Calculated properties

With r²SCAN with a full core hole, we obtain for an O atom (neighbours Zn at 1.90 Å (which has 3 O), Ga at 1.93 Å (5 O), In at 2.16 Å (4 O); 2.15 Å from the defect) at an O vacancy (charge +2; the missing O was bonded to 1 In and 3 Zn; nearest metals In at 1.6 Å, Zn at 2.5 Å, Zn at 2.5 Å, Zn at 2.7 Å and Ga at 3.0 Å) in amorphous In-Ga-Zn oxide (In:Ga:Zn = 1:1:4) (1 eV broadening, energy scale calibrated to ZnO's measured peak) (remark: such values missed their lab check; a learned potential made the glass) an onset of the O K-edge absorption (where the cross-section reaches 0.25 Mb) of 531.35 eV, a centroid of the O K-edge absorption (over 528 to 548 eV) of 538.57 eV, a peak energy of the O K-edge absorption (1st of 5 peaks) of 533.0 eV, a peak energy of the O K-edge absorption (2nd of 5 peaks) of 536.1 eV, a peak energy of the O K-edge absorption (3rd of 5 peaks) of 538.3 eV and a peak energy of the O K-edge absorption (4th of 5 peaks) of 541.4 eV. With r²SCAN with half a core hole, we obtain for the O atom (of those within 4 Å) whose 1s level changes most at an O vacancy (charge +2) in amorphous mixed oxide of indium, gallium and zinc in the atomic proportions 4:2:3 (remark: such values missed their lab check; a learned potential made the glass; some sites aren't minima in HSE06; some sites include a lasting rearrangement of the glass) an onset of the O K-edge absorption (where the cross-section reaches 0.25 Mb, with 1 eV broadening, calibrated to ZnO's measured peak, mean over 16 sites) of 531.70 eV, an onset of the O K-edge absorption (where the cross-section reaches 0.25 Mb, with 1 eV broadening, calibrated to ZnO's measured peak, lowest of 16 sites) of 530.64 eV, an onset of the O K-edge absorption (where the cross-section reaches 0.25 Mb, with 1 eV broadening, calibrated to ZnO's measured peak, highest of 16 sites) of 533.24 eV, a scatter (1σ) of the onset of the O K-edge absorption (over 16 sites) of 0.81 eV, a centroid of the O K-edge absorption (over 528 to 548 eV, with 1 eV broadening, calibrated to ZnO's measured peak, mean over 16 sites) of 538.57 eV and a centroid of the O K-edge absorption (over 528 to 548 eV, with 1 eV broadening, calibrated to ZnO's measured peak, lowest of 16 sites) of 537.87 eV. With LAK with a full core hole on r²SCAN geometries, we obtain for an O atom (neighbours Ga at 1.88 Å (which has 4 O), Zn at 1.94 Å (4 O), Zn at 2.14 Å (4 O), Zn at 2.20 Å (4 O)) in amorphous mixed oxide of indium, gallium and zinc in the atomic proportions 2:1:1 (defect-free, quenched sample 4, 1 eV broadening, energy scale calibrated to ZnO's measured peak) (remark: such values missed their lab check; a learned potential made the glass) an onset of the O K-edge absorption (where the cross-section reaches 0.25 Mb) of 531.95 eV, a centroid of the O K-edge absorption (over 528 to 548 eV) of 538.48 eV, a peak energy of the O K-edge absorption (1st of 2 peaks) of 534.1 eV and a peak energy of the O K-edge absorption (2nd of 2 peaks) of 543.2 eV. With LAK with a full core hole on r²SCAN geometries, we obtain for an O atom (neighbours Ga at 1.81 Å (which has 4 O), Ga at 1.85 Å (4 O), Zn at 2.08 Å (4 O)) in amorphous InGaZnO4 (defect-free, quenched sample 5, 1 eV broadening, energy scale calibrated to ZnO's measured peak) (remark: such values missed their lab check; a learned potential made the glass) an onset of the O K-edge absorption (where the cross-section reaches 0.25 Mb) of 532.67 eV, a centroid of the O K-edge absorption (over 528 to 548 eV) of 538.46 eV and a peak energy of the O K-edge absorption (the only peak) of 535.6 eV. Calculations on an O atom (neighbours Ga at 1.87 Å (which has 4 O), Ga at 1.90 Å (4 O), Ga at 1.92 Å (4 O); 2.81 Å from the defect) at an O vacancy (charge 0; the missing O was bonded to 3 Ga; nearest metals Ga at 1.5 Å, Ga at 1.6 Å, Ga at 2.2 Å, Ga at 3.4 Å and Ga at 3.5 Å) in glassy Ga2O3 (1 eV broadening, energy scale calibrated to ZnO's measured peak) with LAK with a full core hole on r²SCAN geometries (remark: such values missed their lab check; a learned potential made the glass) yield an onset of the O K-edge absorption (where the cross-section reaches 0.25 Mb) of 533.19 eV, a centroid of the O K-edge absorption (over 528 to 548 eV) of 538.75 eV, a peak energy of the O K-edge absorption (1st of 2 peaks) of 534.6 eV and a peak energy of the O K-edge absorption (2nd of 2 peaks) of 538.9 eV. With r²SCAN with half a core hole, we obtain for an O atom (of a hydroxyl; neighbours In at 2.20 Å (which has 5 O), In at 2.21 Å (5 O), In at 2.62 Å (6 O); H at 0.995 Å; 1.0 Å from the defect) at interstitial H (charge +1; as a hydroxyl; nearest metals In at 2.6 Å, In at 2.7 Å, In at 2.8 Å, In at 2.9 Å and In at 3.1 Å) in glassy In2O3 (1 eV broadening, energy scale calibrated to ZnO's measured peak) (remark: such values missed their lab check; a learned potential made the glass) an onset of the O K-edge absorption (where the cross-section reaches 0.25 Mb) of 532.64 eV, a centroid of the O K-edge absorption (over 528 to 548 eV) of 539.76 eV, a peak energy of the O K-edge absorption (1st of 5 peaks) of 534.5 eV, a peak energy of the O K-edge absorption (2nd of 5 peaks) of 536.8 eV, a peak energy of the O K-edge absorption (3rd of 5 peaks) of 539.7 eV and a peak energy of the O K-edge absorption (4th of 5 peaks) of 540.9 eV. With LAK with a full core hole on r²SCAN geometries, we obtain for an O atom (of a hydroxyl; neighbours Zn at 2.08 Å (which has 4 O), In at 2.18 Å (5 O), In at 2.35 Å (6 O); H at 0.985 Å; 0.99 Å from the defect) at interstitial H (charge +1; as a hydroxyl; nearest metals In at 2.5 Å, In at 2.7 Å, Zn at 2.7 Å, In at 2.9 Å and In at 3.1 Å) in amorphous mixed oxide of indium, gallium and zinc in the atomic proportions 10:1:1 (1 eV broadening, energy scale calibrated to ZnO's measured peak) (remark: such values missed their lab check; a learned potential made the glass) an onset of the O K-edge absorption (where the cross-section reaches 0.25 Mb) of 533.60 eV, a centroid of the O K-edge absorption (over 528 to 548 eV) of 539.07 eV, a peak energy of the O K-edge absorption (1st of 2 peaks) of 536.9 eV and a peak energy of the O K-edge absorption (2nd of 2 peaks) of 541.3 eV. Calculations on an O atom (neighbours Ga at 1.85 Å (which has 4 O), Ga at 1.86 Å (5 O), In at 2.23 Å (6 O)) in amorphous mixed oxide of indium, gallium and zinc in the atomic proportions 1:2:1 (defect-free, quenched sample 1, 1 eV broadening, energy scale calibrated to ZnO's measured peak) with r²SCAN with half a core hole (remark: such values missed their lab check; a learned potential made the glass) yield an onset of the O K-edge absorption (where the cross-section reaches 0.25 Mb) of 532.21 eV, a centroid of the O K-edge absorption (over 528 to 548 eV) of 538.91 eV, a peak energy of the O K-edge absorption (1st of 2 peaks) of 533.7 eV and a peak energy of the O K-edge absorption (2nd of 2 peaks) of 538.4 eV. With r²SCAN with half a core hole, we obtain for an O atom (neighbours Ga at 1.90 Å (which has 4 O), In at 2.24 Å (5 O), In at 2.24 Å (6 O), In at 2.30 Å (6 O)) in amorphous In-Ga-O with In:Ga = 3:1 (defect-free, quenched sample 2, 1 eV broadening, energy scale calibrated to ZnO's measured peak) (remark: such values missed their lab check; a learned potential made the glass) an onset of the O K-edge absorption (where the cross-section reaches 0.25 Mb) of 532.07 eV, a centroid of the O K-edge absorption (over 528 to 548 eV) of 538.39 eV, a peak energy of the O K-edge absorption (1st of 2 peaks) of 534.5 eV and a peak energy of the O K-edge absorption (2nd of 2 peaks) of 538.9 eV. With r²SCAN with half a core hole, we obtain for an O atom (neighbours Ga at 1.82 Å (which has 4 O), In at 2.04 Å (4 O), In at 2.16 Å (5 O)) in amorphous In-Ga oxide (In:Ga = 1:1) (defect-free, quenched sample 2, rearranged to a lower form, 1 eV broadening, energy scale calibrated to ZnO's measured peak) (remark: such values missed their lab check; a learned potential made the glass) an onset of the O K-edge absorption (where the cross-section reaches 0.25 Mb) of 532.10 eV, a centroid of the O K-edge absorption (over 528 to 548 eV) of 538.66 eV, a peak energy of the O K-edge absorption (1st of 3 peaks) of 537.2 eV, a peak energy of the O K-edge absorption (2nd of 3 peaks) of 539.1 eV and a peak energy of the O K-edge absorption (3rd of 3 peaks) of 542.5 eV. Calculations on an O atom (neighbours Ga at 1.91 Å (which has 5 O), Zn at 2.08 Å (4 O), Zn at 2.09 Å (4 O), In at 2.21 Å (6 O); 2.25 Å from the defect) at an O vacancy (charge +2; the missing O was bonded to 1 In, 1 Ga and 2 Zn; nearest metals Zn at 1.7 Å, In at 2.3 Å, Ga at 2.5 Å, Zn at 3.1 Å and Zn at 3.3 Å) in amorphous In-Ga-Zn oxide (In:Ga:Zn = 1:1:2) (1 eV broadening, energy scale calibrated to ZnO's measured peak) with r²SCAN with half a core hole (remark: such values missed their lab check; a learned potential made the glass; includes a lasting rearrangement of the glass) yield an onset of the O K-edge absorption (where the cross-section reaches 0.25 Mb) of 531.96 eV, a centroid of the O K-edge absorption (over 528 to 548 eV) of 538.75 eV, a peak energy of the O K-edge absorption (1st of 3 peaks) of 533.5 eV, a peak energy of the O K-edge absorption (2nd of 3 peaks) of 536.6 eV and a peak energy of the O K-edge absorption (3rd of 3 peaks) of 547.5 eV. Calculations on an O atom (neighbours Zn at 2.00 Å (which has 5 O), Ga at 2.00 Å (5 O), Zn at 2.01 Å (4 O), Zn at 2.04 Å (5 O)) in amorphous mixed oxide of indium, gallium and zinc in the atomic proportions 1:3:2 (defect-free, quenched sample 4, rearranged to a lower form, 1 eV broadening, energy scale calibrated to ZnO's measured peak) with r²SCAN with a full core hole (remark: such values missed their lab check; a learned potential made the glass) yield an onset of the O K-edge absorption (where the cross-section reaches 0.25 Mb) of 532.18 eV, a centroid of the O K-edge absorption (over 528 to 548 eV) of 538.81 eV, a peak energy of the O K-edge absorption (1st of 4 peaks) of 534.7 eV, a peak energy of the O K-edge absorption (2nd of 4 peaks) of 537.5 eV, a peak energy of the O K-edge absorption (3rd of 4 peaks) of 540.2 eV and a peak energy of the O K-edge absorption (4th of 4 peaks) of 547.0 eV. With LAK with a full core hole on r²SCAN geometries, we obtain for an O atom (neighbours Zn at 1.98 Å (which has 4 O), Zn at 2.04 Å (4 O), Zn at 2.15 Å (5 O), In at 2.29 Å (5 O), Zn at 2.29 Å (5 O)) in amorphous In-Zn oxide (In:Zn = 1:3) (defect-free, quenched sample 2, 1 eV broadening, energy scale calibrated to ZnO's measured peak) (remark: such values missed their lab check; a learned potential made the glass) an onset of the O K-edge absorption (where the cross-section reaches 0.25 Mb) of 531.65 eV, a centroid of the O K-edge absorption (over 528 to 548 eV) of 538.28 eV, a peak energy of the O K-edge absorption (1st of 3 peaks) of 535.0 eV, a peak energy of the O K-edge absorption (2nd of 3 peaks) of 537.3 eV and a peak energy of the O K-edge absorption (3rd of 3 peaks) of 547.1 eV. Calculations on an O atom (neighbours Ga at 1.88 Å (which has 4 O), In at 2.17 Å (6 O), In at 2.24 Å (6 O), In at 2.38 Å (5 O)) in amorphous In-Ga-Zn oxide (In:Ga:Zn = 3:1:1) (defect-free, quenched sample 1, 1 eV broadening, energy scale calibrated to ZnO's measured peak) with r²SCAN with a full core hole (remark: such values missed their lab check; a learned potential made the glass) yield an onset of the O K-edge absorption (where the cross-section reaches 0.25 Mb) of 532.28 eV, a centroid of the O K-edge absorption (over 528 to 548 eV) of 538.20 eV, a peak energy of the O K-edge absorption (1st of 3 peaks) of 533.8 eV, a peak energy of the O K-edge absorption (2nd of 3 peaks) of 536.6 eV and a peak energy of the O K-edge absorption (3rd of 3 peaks) of 539.7 eV. Calculations on an O atom (neighbours Ga at 1.88 Å (which has 5 O), Ga at 1.94 Å (5 O), Zn at 2.13 Å (6 O), In at 2.49 Å (6 O)) in amorphous mixed oxide of indium, gallium and zinc in the atomic proportions 4:1:1 (defect-free, quenched sample 2, 1 eV broadening, energy scale calibrated to ZnO's measured peak) with r²SCAN with half a core hole (remark: such values missed their lab check; a learned potential made the glass) yield an onset of the O K-edge absorption (where the cross-section reaches 0.25 Mb) of 532.46 eV, a centroid of the O K-edge absorption (over 528 to 548 eV) of 538.92 eV, a peak energy of the O K-edge absorption (1st of 3 peaks) of 535.0 eV, a peak energy of the O K-edge absorption (2nd of 3 peaks) of 538.7 eV and a peak energy of the O K-edge absorption (3rd of 3 peaks) of 544.6 eV. With LAK with a full core hole on r²SCAN geometries, we obtain for an O atom (neighbours Ga at 1.85 Å (which has 4 O), In at 2.06 Å (4 O), In at 2.14 Å (5 O); 2.52 Å from the defect) at an O vacancy (charge 0; the missing O was bonded to 4 In; nearest metals In at 1.8 Å, In at 2.2 Å, In at 2.3 Å, In at 2.5 Å and In at 3.7 Å) in amorphous mixed oxide of indium, gallium and zinc in the atomic proportions 5:1:3 (1 eV broadening, energy scale calibrated to ZnO's measured peak) (remark: such values missed their lab check; a learned potential made the glass) an onset of the O K-edge absorption (where the cross-section reaches 0.25 Mb) of 531.27 eV, a centroid of the O K-edge absorption (over 528 to 548 eV) of 538.39 eV, a peak energy of the O K-edge absorption (1st of 3 peaks) of 533.6 eV, a peak energy of the O K-edge absorption (2nd of 3 peaks) of 539.7 eV and a peak energy of the O K-edge absorption (3rd of 3 peaks) of 544.3 eV.